compound, space group, case, measured, method, remark, result
Zr2HfSi3N8, P1, -, -, PET-OMAD-S (machine-learned potential), -, "VRH shear modulus G 76.16 GPa; VRH Young's modulus 195.3 GPa; maximum zone-centre vibrational frequency of the computational cell 881.8 cm-1; E_mix (ref. Zr3Si3N8 and Hf3Si3N8, both R3) 0.577 meV/atom; Poisson's ratio (Hill) 0.282; polycrystalline longitudinal elastic wave velocity v_l 6.628 km s⁻¹"
BiSbSe2Te, -, "Si incorporated on the Sb sublattice (Si_{Sb}) in a sheet, on 1 of 7 sublattice sites", -, LDA, doubtful, electron work function 4.9 eV
B2 AlCo, Pm-3m, -, -, PBE+rVV10L, doubtful, density of states within about 0.4 eV of the Fermi energy 0.423 states/eV per atom
GeSi2N4, P21/m, -, -, PBE, doubtful, formation energy per atom -0.7 eV atom⁻¹
ZrHfSi2O8, C2/m, "neutral missing O atom (v_{O}) (site 4 of 4), 36 atoms/cell", -, PBEsol, -, maximum atomic displacement in the host lattice 0.277 Å
Sn2SeTe, R-3m, "(11-20) surface, 8.7 Å film", -, PBEsol, -, computed smallest valence-to-conduction band gap at the same k-point 0.592 eV
ordered Na2Se0.5S2.5, Cm, -, -, r²SCAN, -, calculated density 2.550 g cm⁻³; average nearest-neighbour interatomic distance 2.459 Å; lattice parameter a 8.999 Å; b 6.997 Å; c-axis length 6.853 Å; angle between the a and c axes of the conventional cell 90.68 degrees
Sc2O3, R-3, -, "Sc2O3 (cubic, Ia-3): density 3.864 g/cm³ (298 K)", PBEsol, -, calculated density 3.775 g cm⁻³; average nearest-neighbour interatomic distance 2.051 Å; lattice parameter a 5.360 Å; c-axis length 14.63 Å; average distance from Sc to its 3 nearest neighbors 2.073 Å
In3NPAs, P3m1, "(11-20)-oriented surface, t_film = 7.9 Å", -, r²SCAN, -, conduction band minimum below the vacuum level 4.5 eV
ordered Zr0.5Ti0.5N, R-3m, "(11-20)-oriented surface, t_film = 9.3 Å", -, PBEsol, -, electron work function 2.8 eV
Ba5Si3, P4/ncc, "neutral missing Si atom (v_{Si}) (next to 9 Ba), 32 atoms/cell", -, PBEsol, -, density of states within about 0.4 eV of the Fermi energy 0.728 states/eV per atom
rhombohedral MoS2, -, "isolated sheet, 1-layer slab", -, r2SCAN+D3(BJ)-ATM, -, formation energy per atom -1.0 eV atom⁻¹